First-principles data

crystal, symmetry, system, theory, remark, result
GaB₃N₂P₂, No. 25, P = 8 GPa, rVV10, -, atomic volume 12.0 A^3/atom
GeAsSe, -, "free-standing 2D crystal, biaxially strained in plane by +3%", DFT (LDA), -, electron affinity χ 4.34 eV
ordered Hf₀.₅Ti₀.₅O₂, No. 119, -, DFT-PBE, without LO-TO splitting, highest-frequency Γ mode without LO–TO splitting 661 cm^-1
SrSnO3, Imma, -0.75% biaxial strain in the (001) plane, MACE-MPA-0+D3(BJ) (machine-learned potential), -, E_strain 1.245 meV/atom; average in-plane stress (σ_xx + σ_yy)/2 (tensile > 0) -2.002 GPa
TaSiGe₂, No. 160, -, PET-MAD-S 1.6 (machine-learned potential), -, atomic volume 22.9 A^3/atom
Cd2CaN2, I4/mmm, -, DFT-PBEsol, -, DOS within ~0.2 eV of E_F 0.442 states/eV per atom
Pb3CdSn2Se6, Cmmm, on the lattice of Pb3CdSn2S6, DFT (r2SCAN), -, avg. NN distance r_NN 2.845 angstrom; Se-site bond length averaged over the 6 nearest neighbours 2.927 angstrom
NiLuCa₃O₆, No. 167, -, DFT (r2SCAN), -, largest local spin magnetic moment μ_spin 0.990 Bohr magnetons
Sn₂HfS₅Se, -, "free-standing 2D crystal, biaxially strained in plane by -2.4%", WC, -, theoretical energy gap 0.40 eV
SrF₂, No. 62, -, DFT-PBE, -, electron band mass 0.48 m_0
TiGe2O6, C2, -3% uniaxial strain along [001], DFT-PBEsol, -, maximum first-shell bond length around germanium 1.762 angstrom; mean transverse normal strain 0.693 %
Ag₃NaCl₄, No. 215, -, DFT-PBE, -, B_0 26 GPa
ordered W₀.₅Mo₀.₅Te₂, -, free-standing 2D crystal, DFT-PBEsol, -, ΔH_f -0.18 eV atom⁻¹
B₂NP, No. 160, ε_biax = +2% in the (0001) plane, DFT (LDA), -, theoretical minimum vertical band gap 1.448 eV
CsLiTeO4, I-4, -, DFT (r2SCAN), -, ΔH_f -1.62 eV atom⁻¹
ordered CdSe₀.₅S₀.₅, No. 115, -, DFT-PBE, -, theoretical energy gap 0.83 eV